Relaxed structures from a DFT study of interstitial Be at the threading mixed (a+c) dislocation in AlN (P63mc)

They can include metastable forms and reference structures, such as a clean host or a free molecule. Learned potentials proposed many of the starting structures, and made any amorphous part.

The defect in the dipole's cell (Al336BeN336, charge +2), relaxed in r2SCAN:
673
Lattice="18.421 -18.8895 1.8583 18.7425 18.8895 -2.6399 0 0 9.9566" pbc="T T T"
N 22.881 11.658 -1.551
N 14.698 14.477 -1.599
N 16.64 11.803 -1.482
Al 27.474 7.242 -1.413
N 19.802 11.714 -1.426
Al 25.927 9.858 -1.277
N 21.58 14.371 -1.278
Al 13.459 9.901 -1.19
N 18.5 14.439 -1.233
Al 24.426 7.209 -1.086
Al 26.063 4.579 -1.044
Al 15.104 7.192 -1.023
Al 16.623 9.931 -0.965
Al 22.865 9.871 -1.007
Al 24.456 12.52 -1.025
Al 14.997 12.646 -1.001
Al 18.249 7.217 -0.901
Al 21.359 7.202 -0.92
Al 19.772 9.897 -0.901
N 20.419 17.108 -0.942
N 17.366 17.246 -0.895
Al 16.836 4.509 -0.813
Al 19.957 4.517 -0.78
Al 23.034 4.518 -0.846
Al 18.272 12.603 -0.789
Al 21.401 12.563 -0.822
Al 24.856 1.845 -0.67
Al 27.907 2.025 -0.749
Al 34.546 1.058 -0.575
Al 31.408 1.266 -0.604
Al 18.687 1.815 -0.589
Al 21.775 1.816 -0.608
Al 20.161 15.294 -0.551
Al 23.587 -0.882 -0.387
Al 26.656 -0.813 -0.381
Al 29.574 -0.496 -0.446
Al 17.346 15.522 -0.381
N 31.872 4.689 -0.302
Al 18.999 18.078 -0.212
Al 9.451 0.446 -0.071
Al 33.413 3.731 -0.06
Al 28.562 -3.48 0.04
N 7.101 4.407 -0.015
Al 6.568 0.778 0.062
Al 3.519 0.876 0.083
Al 13.178 -3.685 0.225
N 28.959 4.669 0.323
N 8.833 7.086 0.287
Al 5.44 3.539 0.395
N 10.397 9.898 0.425
Al 30.242 -6.218 0.476
N 10.376 4.258 0.466
N 27.422 7.262 0.467
N 8.715 -4.667 0.623
Al 8.628 3.424 0.6
N 11.963 7.103 0.63
N 25.883 9.887 0.608
Al 11.76 -6.369 0.7
Al 30.534 3.954 0.724
Al 7.193 6.198 0.695
N 13.511 9.944 0.729
N 7.162 -7.274 0.784
N 26.048 4.561 0.836
N 24.405 7.213 0.801
N 13.682 4.402 0.947
Al 29 6.428 0.883
N 15.122 7.191 0.89
N 16.649 9.937 0.94
N 22.838 9.892 0.885
N 24.399 12.564 0.862
N 15.147 12.725 0.924
Al 10.246 -9.015 0.97
Al 10.27 -3.871 0.984
N 23.047 4.505 1.046
Al 10.36 6.107 1.026
N 18.262 7.213 1.003
N 21.359 7.203 0.976
Al 27.459 9.018 1.035
N 19.767 9.911 0.998
N 32.769 -1.429 1.098
N 27.973 1.962 1.135
N 16.858 4.493 1.095
N 19.977 4.505 1.121
N 18.276 12.639 1.112
N 21.36 12.603 1.075
Al 8.737 -6.414 1.194
N 5.825 -4.578 1.163
N 24.895 1.817 1.23
Al 11.926 8.951 1.165
N 34.555 1.109 1.33
N 31.476 1.38 1.292
N 12.509 1.603 1.32
N 15.615 1.757 1.302
N 18.713 1.797 1.314
N 21.805 1.798 1.293
Al 25.971 6.35 1.306
Al 13.509 11.772 1.312
N 20.021 15.327 1.343
N 29.591 -0.519 1.415
Al 27.609 3.751 1.393
Al 13.555 6.244 1.397
Al 15.067 9.011 1.433
Al 24.399 8.987 1.365
N 16.955 15.385 1.395
Al 32.698 -3.171 1.495
N 7.802 -1.972 1.498
N 20.534 -0.911 1.524
N 23.62 -0.905 1.512
N 26.693 -0.846 1.512
Al 12.167 3.428 1.529
Al 22.921 6.303 1.538
Al 21.324 8.987 1.546
Al 22.905 11.651 1.538
N 4.742 -1.836 1.614
N 11.327 -1.338 1.627
N 14.359 -1 1.625
N 17.447 -0.922 1.558
Al 24.613 3.628 1.642
Al 16.712 6.307 1.581
Al 19.834 6.308 1.623
Al 18.212 9.01 1.567
Al 16.682 11.722 1.567
Al 19.825 11.679 1.649
N 22.332 -14.386 1.72
N 19.217 -14.328 1.746
Al 7.391 -3.752 1.724
N 19.244 -3.616 1.745
N 22.345 -3.62 1.723
Al 15.327 3.574 1.703
Al 21.55 3.607 1.746
N 18.893 18.072 1.677
N 25.483 -3.595 1.788
Al 34.384 -0.663 1.759
N 9.422 0.477 1.791
Al 18.454 3.608 1.764
N 33.385 3.81 1.809
Al 21.56 14.35 1.818
Al 15.335 14.414 1.814
N 16.154 -14.264 1.909
N 20.933 -11.683 1.875
N 24.079 -11.74 1.926
N 22.545 -9.02 1.926
N 20.934 -6.317 1.866
N 24.059 -6.323 1.898
N 16.173 -3.637 1.855
Al 31.322 -0.434 1.88
Al 23.387 0.914 1.935
Al 26.504 0.995 1.886
Al 18.5 14.362 1.899
Al 18.874 -17.952 1.983
N 17.833 -11.64 1.979
N 19.425 -8.99 1.956
N 25.688 -9.035 2.037
N 17.837 -6.309 1.954
Al 4.421 -3.645 1.987
N 28.711 -3.489 1.968
N 6.573 0.817 1.951
Al 14.136 0.828 2
N 3.532 0.903 1.981
Al 17.206 0.893 1.98
Al 20.292 0.902 1.966
Al 29.636 1.516 1.986
N 16.336 -8.978 2.128
N 27.207 -6.27 2.057
N 13.15 -3.763 2.092
Al 33.06 2.041 2.093
Al 20.403 17.082 2.143
Al 20.745 -15.281 2.232
N 14.763 -11.602 2.249
N 14.772 -6.342 2.177
Al 19.023 -1.804 2.199
Al 22.108 -1.802 2.175
Al 25.204 -1.763 2.19
Al 28.319 -1.629 2.201
Al 11.182 0.515 2.172
Al 17.346 17.176 2.227
Al 17.678 -15.225 2.326
Al 15.954 -1.827 2.274
Al 9.501 -1.502 2.336
Al 6.366 -1.018 2.285
N 5.459 3.573 2.302
Al 22.474 -12.613 2.427
N 13.258 -8.969 2.444
N 30.393 -6.122 2.413
Al 17.739 -4.506 2.445
Al 20.811 -4.507 2.367
Al 23.927 -4.501 2.385
Al 12.908 -1.972 2.387
Al 3.287 -0.913 2.36
Al 19.376 -12.565 2.462
Al 20.978 -9.897 2.509
Al 24.096 -9.935 2.545
Al 19.399 -7.196 2.518
Al 22.497 -7.212 2.482
Al 27.109 -4.427 2.51
N 8.646 3.434 2.493
N 30.398 3.684 2.485
Al 17.895 -9.869 2.619
Al 25.629 -7.206 2.576
N 11.706 -6.34 2.578
Al 14.717 -4.551 2.645
N 7.218 6.216 2.602
Al 16.316 -12.518 2.653
N 11.718 -11.591 2.665
Al 27.23 -9.967 2.728
Al 16.339 -7.198 2.687
Al 8.21 1.589 2.653
Al 5.135 1.747 2.669
Al 2.07 1.828 2.691
Al 28.766 -7.148 2.815
N 10.137 -3.657 2.756
Al 31.945 4.613 2.818
N 28.95 6.365 2.764
Al 14.833 -9.843 2.878
N 10.194 -8.992 2.85
N 10.413 6.11 2.946
N 27.414 8.985 2.918
Al 13.292 -12.46 3.039
Al 13.289 -7.202 3.003
Al 30.391 -4.31 3.038
Al 7.106 4.369 3.048
N 8.678 -6.359 3.073
Al 11.7 -4.55 3.092
N 11.963 8.941 3.079
N 32.277 -3.381 3.204
N 25.923 6.31 3.193
N 13.549 11.765 3.22
Al 11.78 -9.842 3.26
N 27.522 3.661 3.262
N 13.584 6.232 3.307
Al 8.799 7.066 3.347
N 15.092 9.008 3.343
N 24.361 8.969 3.254
Al 10.255 -7.243 3.442
N 12.143 3.441 3.419
Al 29.07 4.628 3.444
N 22.884 6.28 3.433
N 21.304 8.985 3.442
N 22.881 11.661 3.427
N 24.554 3.585 3.534
Al 10.413 4.276 3.547
N 16.71 6.296 3.486
N 19.812 6.293 3.524
N 18.214 9.01 3.47
Al 10.355 9.867 3.483
N 16.703 11.734 3.479
N 19.817 11.703 3.549
N 7.277 -3.663 3.59
N 34.288 -0.721 3.622
N 15.304 3.555 3.609
N 21.506 3.576 3.645
Al 27.473 7.244 3.566
Al 8.834 -4.624 3.743
N 31.333 -0.525 3.731
N 18.422 3.584 3.668
Al 11.94 7.097 3.689
Al 25.927 9.86 3.702
N 21.551 14.381 3.709
N 15.321 14.465 3.693
N 23.341 0.875 3.836
N 26.456 0.943 3.791
Al 13.484 9.901 3.788
N 18.469 14.42 3.777
N 18.888 -17.908 3.888
Al 7.212 -7.254 3.881
N 4.322 -3.596 3.878
N 14.108 0.793 3.895
N 17.171 0.86 3.879
N 20.25 0.869 3.867
N 29.581 1.346 3.875
Al 26.062 4.579 3.936
Al 24.426 7.21 3.893
N 11.16 0.546 4.047
N 33.043 2.063 3.975
Al 13.656 4.439 4.008
Al 15.108 7.186 3.957
Al 16.648 9.901 4.015
Al 22.866 9.872 3.971
Al 24.455 12.522 3.955
Al 15.127 12.588 4.033
N 20.4 17.101 4.039
N 20.757 -15.254 4.135
N 18.983 -1.838 4.098
N 22.072 -1.835 4.075
N 25.174 -1.804 4.091
N 28.279 -1.695 4.102
Al 32.697 -1.59 4.127
Al 23.035 4.517 4.132
Al 18.256 7.206 4.079
Al 21.362 7.2 4.059
Al 19.779 9.89 4.077
N 17.328 17.154 4.104
N 17.677 -15.191 4.221
N 15.912 -1.866 4.169
N 9.437 -1.391 4.238
N 6.294 -0.963 4.187
Al 27.904 2.028 4.239
Al 16.837 4.506 4.166
Al 19.959 4.514 4.199
Al 18.289 12.581 4.194
Al 21.4 12.567 4.158
N 22.483 -12.592 4.329
Al 5.838 -4.599 4.265
N 17.696 -4.535 4.338
N 20.782 -4.53 4.266
N 23.91 -4.525 4.289
N 12.886 -2.028 4.266
N 3.204 -0.873 4.257
Al 24.857 1.845 4.306
N 19.37 -12.547 4.357
N 20.971 -9.891 4.408
N 19.373 -7.206 4.413
N 22.488 -7.221 4.385
N 27.098 -4.459 4.422
Al 34.528 1.039 4.419
Al 31.438 1.244 4.417
Al 12.51 1.667 4.391
Al 15.597 1.785 4.377
Al 18.688 1.814 4.389
Al 21.776 1.815 4.369
Al 16.965 15.336 4.419
Al 20.085 15.29 4.436
N 16.294 -12.496 4.538
N 17.871 -9.864 4.511
N 24.105 -9.93 4.451
N 25.641 -7.218 4.487
N 14.655 -4.588 4.529
Al 29.587 -0.488 4.516
N 8.153 1.653 4.542
Al 17.422 -16.98 4.631
N 27.256 -9.976 4.641
N 16.294 -7.214 4.575
Al 7.751 -2.046 4.6
Al 17.428 -0.899 4.636
Al 20.508 -0.893 4.6
Al 23.589 -0.882 4.59
Al 26.662 -0.809 4.593
N 5.084 1.79 4.566
N 2.008 1.855 4.587
N 28.8 -7.174 4.719
Al 4.716 -1.867 4.696
Al 11.301 -1.217 4.725
Al 14.346 -0.958 4.702
N 31.862 4.685 4.681
Al 22.358 -14.408 4.796
Al 19.261 -14.346 4.832
N 14.789 -9.857 4.764
Al 19.227 -3.598 4.824
Al 22.315 -3.602 4.795
Al 25.433 -3.571 4.843
Al 18.941 18.028 4.76
N 13.235 -12.502 4.918
N 13.23 -7.232 4.887
Al 20.923 -6.304 4.944
Al 16.172 -3.61 4.941
Al 9.452 0.446 4.907
Al 33.411 3.734 4.918
Al 16.215 -14.281 5.005
Al 24.073 -11.752 4.995
Al 20.948 -11.69 4.955
Al 19.435 -8.983 5.037
Al 22.536 -9.017 5
Al 17.842 -6.294 5.038
Al 24.032 -6.311 4.97
N 11.613 -4.63 4.96
N 30.361 -4.319 4.954
Al 28.589 -3.455 5.038
Al 6.568 0.778 5.041
N 7.098 4.403 4.962
Al 17.868 -11.644 5.067
N 11.73 -9.873 5.142
Al 25.661 -9.041 5.104
Al 27.164 -6.267 5.125
Al 3.52 0.877 5.064
Al 16.362 -8.972 5.218
Al 13.177 -3.685 5.204
Al 14.812 -11.619 5.344
N 10.195 -7.276 5.321
Al 14.793 -6.319 5.272
N 28.95 4.666 5.306
N 8.825 7.073 5.263
Al 30.321 -6.229 5.434
Al 5.438 3.538 5.374
N 10.373 4.252 5.442
N 27.42 7.261 5.445
N 10.373 9.856 5.395
Al 13.301 -8.976 5.539
N 8.711 -4.665 5.603
Al 8.626 3.421 5.576
N 11.958 7.087 5.605
N 25.883 9.887 5.586
Al 11.759 -6.368 5.678
Al 30.521 3.949 5.71
Al 7.188 6.191 5.672
N 13.498 9.905 5.701
Al 11.774 -11.613 5.765
N 7.161 -7.273 5.762
N 26.05 4.556 5.817
N 24.405 7.212 5.779
N 24.397 12.564 5.842
Al 10.245 -9.014 5.948
N 13.681 4.398 5.925
Al 28.996 6.426 5.864
N 15.122 7.181 5.87
N 16.653 9.916 5.926
N 22.838 9.891 5.863
N 15.123 12.595 5.924
Al 10.268 -3.87 5.964
Al 32.137 -3.501 6.006
N 32.661 -1.661 6.012
N 23.046 4.505 6.025
Al 10.355 6.098 6.003
N 18.265 7.208 5.984
N 21.359 7.203 5.955
Al 27.458 9.018 6.013
N 19.766 9.91 5.978
N 5.815 -4.575 6.144
N 27.964 1.945 6.121
N 16.858 4.49 6.074
N 19.977 4.504 6.1
Al 11.912 8.928 6.14
N 18.26 12.621 6.097
N 21.356 12.599 6.054
Al 8.736 -6.413 6.173
N 24.89 1.816 6.207
N 34.528 1.029 6.311
N 31.484 1.296 6.306
N 12.508 1.601 6.298
N 15.614 1.756 6.28
N 18.711 1.797 6.292
N 21.803 1.798 6.271
Al 25.971 6.347 6.284
Al 24.398 8.986 6.343
Al 13.449 11.721 6.277
N 20.005 15.323 6.333
N 16.867 15.35 6.337
N 29.576 -0.565 6.388
Al 27.609 3.739 6.379
Al 13.553 6.238 6.376
Al 15.062 9.001 6.411
N 17.359 -16.972 6.524
N 7.797 -1.971 6.477
N 17.445 -0.923 6.537
N 20.53 -0.911 6.501
N 23.611 -0.904 6.49
N 26.674 -0.848 6.49
Al 12.165 3.425 6.508
Al 22.921 6.303 6.517
Al 18.213 9.005 6.548
Al 21.323 8.988 6.525
Al 22.902 11.65 6.516
Al 15.229 14.396 6.488
N 4.732 -1.836 6.594
N 11.326 -1.338 6.606
N 14.358 -1.001 6.604
Al 24.611 3.627 6.62
Al 16.712 6.304 6.559
Al 19.835 6.307 6.603
Al 16.671 11.7 6.566
Al 19.817 11.682 6.63
N 22.33 -14.387 6.699
N 19.216 -14.328 6.726
Al 7.383 -3.751 6.704
N 19.24 -3.616 6.723
N 22.333 -3.62 6.699
Al 34.279 -0.796 6.656
Al 15.326 3.572 6.682
Al 18.454 3.607 6.743
Al 21.55 3.607 6.725
N 18.882 18.059 6.654
N 20.93 -6.318 6.844
N 16.171 -3.637 6.833
N 25.444 -3.599 6.751
Al 31.328 -0.566 6.827
N 9.42 0.477 6.769
N 33.39 3.78 6.785
Al 18.436 14.385 6.809
Al 21.548 14.351 6.784
N 16.153 -14.259 6.889
N 20.931 -11.684 6.854
N 24.076 -11.744 6.903
N 19.424 -8.99 6.934
N 22.541 -9.023 6.904
N 17.836 -6.309 6.932
N 24.048 -6.326 6.876
N 28.565 -3.5 6.928
N 6.57 0.816 6.929
Al 20.29 0.902 6.944
Al 23.382 0.914 6.913
Al 26.489 0.99 6.868
Al 29.621 1.404 6.931
Al 18.875 -17.947 6.976
N 17.832 -11.639 6.958
N 25.679 -9.045 7.014
N 27.181 -6.285 7.037
Al 4.4 -3.643 6.967
Al 14.136 0.827 6.978
N 3.526 0.899 6.96
Al 17.205 0.892 6.958
N 16.335 -8.978 7.106
N 13.149 -3.763 7.07
Al 33.06 2 7.063
Al 17.331 17.132 7.136
Al 20.395 17.079 7.108
Al 20.744 -15.281 7.213
N 14.76 -11.603 7.228
N 14.771 -6.342 7.156
Al 19.02 -1.805 7.177
Al 22.1 -1.802 7.153
Al 25.186 -1.768 7.165
Al 28.277 -1.635 7.189
Al 11.181 0.514 7.151
Al 17.674 -15.226 7.307
N 30.309 -6.28 7.32
Al 20.803 -4.508 7.345
Al 15.952 -1.827 7.252
Al 9.498 -1.5 7.313
Al 6.359 -1.018 7.264
Al 3.267 -0.918 7.337
N 5.456 3.571 7.28
Al 19.374 -12.566 7.441
Al 22.472 -12.615 7.406
N 13.257 -8.97 7.422
Al 17.736 -4.506 7.423
Al 23.903 -4.504 7.362
Al 12.907 -1.972 7.366
Al 20.975 -9.899 7.488
Al 24.089 -9.941 7.523
Al 19.396 -7.197 7.497
Al 22.489 -7.216 7.461
Al 27.014 -4.444 7.493
N 8.644 3.432 7.47
N 30.414 3.689 7.469
Al 16.315 -12.517 7.632
N 11.714 -11.592 7.644
Al 17.894 -9.869 7.598
Al 25.609 -7.22 7.553
N 11.705 -6.341 7.557
Al 14.716 -4.552 7.624
Al 8.207 1.588 7.631
Al 5.13 1.745 7.647
N 7.214 6.212 7.581
Al 27.215 -9.988 7.706
Al 16.338 -7.199 7.665
Al 30.065 -4.45 7.7
N 10.137 -3.658 7.736
Al 2.057 1.815 7.666
N 28.952 6.365 7.742
N 10.193 -8.993 7.829
Al 28.724 -7.211 7.789
N 31.952 -3.732 7.845
Al 31.958 4.609 7.79
Al 14.832 -9.844 7.856
N 10.41 6.105 7.925
N 27.414 8.984 7.896
Al 13.288 -12.461 8.018
Al 13.288 -7.202 7.981
Al 7.104 4.366 8.027
N 8.677 -6.36 8.051
Al 11.699 -4.551 8.07
N 11.947 8.927 8.057
Al 11.778 -9.843 8.239
N 27.525 3.661 8.244
N 25.923 6.31 8.171
N 24.36 8.968 8.232
N 13.452 11.742 8.197
N 13.582 6.232 8.286
Al 8.796 7.062 8.327
N 15.077 9.02 8.322
Al 10.255 -7.243 8.42
N 12.143 3.44 8.398
Al 29.078 4.626 8.417
N 22.882 6.281 8.412
N 21.298 8.99 8.421
N 24.554 3.585 8.512
Al 10.413 4.275 8.527
N 16.707 6.301 8.464
N 19.808 6.299 8.503
N 18.197 9.031 8.452
Al 10.343 9.857 8.467
N 7.276 -3.663 8.569
N 34.3 -0.714 8.561
N 15.304 3.556 8.588
N 18.421 3.586 8.646
N 21.505 3.578 8.623
Al 8.833 -4.625 8.72
N 31.314 -0.565 8.71
Al 11.936 7.094 8.669
N 20.25 0.87 8.845
N 23.34 0.876 8.816
N 26.452 0.941 8.773
N 29.565 1.312 8.822
N 18.875 -17.941 8.871
Al 7.21 -7.255 8.86
N 4.318 -3.597 8.857
N 14.108 0.794 8.873
N 17.171 0.861 8.857
N 33.043 2.049 8.948
N 11.16 0.546 9.025
Al 13.657 4.439 8.987
N 20.752 -15.263 9.114
N 15.912 -1.866 9.148
N 18.982 -1.838 9.076
N 22.07 -1.835 9.054
N 25.168 -1.807 9.068
N 28.27 -1.704 9.087
N 17.672 -15.215 9.198
Al 5.834 -4.599 9.241
N 20.777 -4.531 9.245
N 12.886 -2.027 9.244
N 9.436 -1.39 9.215
Al 32.762 -1.398 9.213
N 6.292 -0.963 9.165
N 3.2 -0.874 9.235
N 19.368 -12.554 9.336
N 22.48 -12.595 9.308
N 17.695 -4.535 9.317
N 23.897 -4.525 9.27
N 20.968 -9.894 9.387
N 24.1 -9.935 9.43
N 19.371 -7.208 9.392
N 22.483 -7.223 9.364
N 27.045 -4.465 9.408
Be 31.617 -4.125 9.361
Al 12.51 1.667 9.369
Al 15.598 1.786 9.355
N 16.295 -12.506 9.517
N 17.871 -9.868 9.49
N 25.624 -7.227 9.464
N 14.655 -4.588 9.507
N 8.153 1.654 9.521
N 5.084 1.79 9.545
Al 17.399 -17.018 9.594
N 27.246 -9.988 9.622
N 16.294 -7.215 9.554
N 30.103 -4.478 9.619
Al 7.75 -2.046 9.577
Al 17.428 -0.898 9.615
Al 20.506 -0.893 9.579
N 2.008 1.853 9.562
N 14.791 -9.859 9.742
N 28.758 -7.208 9.71
Al 4.713 -1.867 9.671
Al 11.3 -1.217 9.702
Al 14.346 -0.958 9.68
Al 19.255 -14.357 9.808
Al 22.354 -14.412 9.774
Al 19.225 -3.598 9.803
Al 22.309 -3.601 9.776
Al 25.415 -3.571 9.837
N 13.242 -12.504 9.895
Al 20.946 -11.693 9.933
N 13.231 -7.233 9.865
Al 20.921 -6.304 9.923
Al 24.025 -6.313 9.949
N 11.615 -4.632 9.938
Al 16.171 -3.61 9.919
Al 16.215 -14.296 9.979
Al 24.071 -11.755 9.973
Al 17.867 -11.649 10.045
Al 19.434 -8.985 10.016
Al 22.534 -9.019 9.979
Al 17.841 -6.294 10.017
N 11.732 -9.874 10.12
Al 25.655 -9.045 10.084
Al 27.142 -6.273 10.102
Al 16.362 -8.972 10.196
Al 14.816 -11.621 10.321
N 10.196 -7.277 10.299
Al 14.793 -6.319 10.25
Al 13.303 -8.978 10.517
Al 11.778 -11.616 10.742
N 17.366 -16.97 11.49
